Simulation summary

Compound & Space group & Case & Theory & Remark & Result \\
\hline
cubic Sc2CdS4 & Fd-3m & - & DFT-r2SCAN & - & mass density 3.51 g cm⁻³; E_hull (compound itself excluded from the hull) -22 meV/atom; cohesive energy per atom 4.81 eV per atom \\
cubic PbY3C(110) slab & Pm-3m & - & r2SCAN+rVV10 & - & electron work function 2.79 eV \\
hexagonal NbInS2 & P-6m2 & - & DFT-r2SCAN & - & formation energy per atom -1.04 eV per atom \\
TiC on 2.5 nm HfO2 and 0.7 nm SiO2, oxygen plane with 3 N, contact plane with 4 Ga & - & - & DFT-PBE & - & W_sep 4.61 J/m2 \\
WS2 with 10^18 niobium dopant atoms per cubic centimetre, synthesized at 900 °C with the anion share set to 0.65 & - & - & HSE06 defect energies in mass action & - & base-10 logarithm of the hole concentration per cm³ 17.05; thermodynamic supersaturation -1.18 eV \\
Si in Al at 155 °C and +0.7 GPa & - & - & DFT-PBEsol & positive pressure is hydrostatic tension & vacancy–solute binding energy 0.0610 eV; solute relaxation volume Ω_rel -2.75 Å3; jump attempt frequency 2.34 THz \\
trigonal Ga2BaH2 & P-3m1 & - & r2SCAN+rVV10 & - & magnetization M 0.00 Bohr magnetons per atom \\
2H-CdI2 & P-3m1 & (01-13) surface & rev-vdW-DF2 & - & surface energy per unit area 0.17 J/m2 \\